| crystal | space group | system | theory | result |
|---|---|---|---|---|
| Ag3 O4 | P2₁/c | - | MACE-MPA-0 (machine-learned potential) | ΔHf -0.16 eV/atom |
| Ge1 Mn1 Na2 O4 | Pc | point defect Sb_Mn, 1 out of 4 | PBEsol+DMFT | largest screened d-shell local moment in the paramagnetic phase 4.831 μ_B; largest instantaneous d-shell magnetic moment 4.849 μ_B |